First-principles data

We ran DFT-r2SCAN on Sr2Ag4InSn3 (P-4m2) and found that its average QTAIM charge of Sr is 1.42 e, its average QTAIM charge of Ag is -0.57 e, its average QTAIM charge of In is 0.09 e and its average QTAIM charge of Sn is -0.22 e. We ran DFT-r2SCAN on Sc3MgAg4 (P4/mmm) and found that its average QTAIM charge of Sc is 1.55 e, its average QTAIM charge of Mg is 1.52 e and its average QTAIM charge of Ag is -1.54 e. When NbRu3Ta2 (#123) is calculated with DFT-r2SCAN, the average QTAIM charge of Ta is 1.28 e, the average QTAIM charge of Nb is 1.00 e and the average QTAIM charge of Ru is -1.19 e. When Cr2O8RhW (#65) is calculated with r2SCAN+U, the average QTAIM charge of Cr is 1.96 e, the average QTAIM charge of Rh is 1.60 e, the average QTAIM charge of W is 3.24 e and the average QTAIM charge of O is -1.10 e. We ran DFT-r2SCAN on Mg2Pd9Rh (#123) and found that its average QTAIM charge of Mg is 1.62 e, its average QTAIM charge of Rh is 0.13 e and its average QTAIM charge of Pd is -0.37 e. When SnZr5 (#65) is calculated with DFT-r2SCAN, the average QTAIM charge of Zr is 0.33 e and the average QTAIM charge of Sn is -1.64 e. When BaBi3Pd5 (#63) is calculated with DFT-r2SCAN, the average QTAIM charge of Ba is 1.34 e, the average QTAIM charge of Pd is -0.38 e and the average QTAIM charge of Bi is 0.19 e. We ran DFT-r2SCAN on Al4GeRu5 (#123) and found that its average QTAIM charge of Ru is -1.73 e, its average QTAIM charge of Al is 2.07 e and its average QTAIM charge of Ge is 0.40 e. When BGeHf3 (#63) is calculated with DFT-r2SCAN, the average QTAIM charge of Hf is 1.36 e, the average QTAIM charge of Ge is -1.85 e and the average QTAIM charge of B is -2.24 e. When RaNp2F11 (Ibam) is calculated with r2SCAN+U, the average QTAIM charge of Ra is 1.83 e, the average QTAIM charge of Np is 2.99 e and the average QTAIM charge of F is -0.71 e. When W2Ni5Pt5 (C2/m) is calculated with DFT-r2SCAN, the average QTAIM charge of W is 1.24 e, the average QTAIM charge of Ni is 0.13 e and the average QTAIM charge of Pt is -0.62 e. When Ba3O7Pu2 (#12) is calculated with r2SCAN+U, the average QTAIM charge of Ba is 1.56 e, the average QTAIM charge of Pu is 2.37 e and the average QTAIM charge of O is -1.35 e. We ran DFT-r2SCAN on Ba2In4NiPd (#38) and found that its average QTAIM charge of Ba is 1.21 e, its average QTAIM charge of Ni is -0.65 e, its average QTAIM charge of Pd is -0.97 e and its average QTAIM charge of In is -0.20 e. We ran DFT-r2SCAN on Au6ScY (#25) and found that its average QTAIM charge of Y is 1.85 e, its average QTAIM charge of Sc is 1.73 e and its average QTAIM charge of Au is -0.60 e. When Y2FeGa3 (P63/mmc) is calculated with DFT-r2SCAN, the average QTAIM charge of Y is 1.46 e, the average QTAIM charge of Fe is -0.36 e and the average QTAIM charge of Ga is -0.85 e. We ran DFT-r2SCAN on CaHf3O8Rb2 (#160) and found that its average QTAIM charge of Rb is 0.87 e, its average QTAIM charge of Ca is 1.55 e, its average QTAIM charge of Hf is 2.66 e and its average QTAIM charge of O is -1.41 e.